amorphous InGaZnO₄ with a low mass density of 5.53 g cm⁻³, quenched, defect-free, sample ID 2 / r2SCAN ΔSCF (remark: such values missed their lab check; a learned potential made the glass) / offset of the average oxygen 1s minus indium 3d binding-energy difference from the crystalline In₂O₃ value 0.26 eV / change in mean [BE(O 1s) − BE(Ga 2p)] vs. crystalline β-Ga₂O₃ -0.20 eV / offset of the average oxygen 1s minus zinc 2p binding-energy difference from the crystalline ZnO value -0.32 eV
NiSi (space group Pnma), Mn on Ni's site / DFT-r2SCAN / Mn Bader charge 0.05 e / magnetic moment on the Mn atom 1.49 μB / relaxation volume 1.3 Å^3 / nearest Mn–Si separation 2.25 angstrom / nearest Mn–Ni separation 2.66 angstrom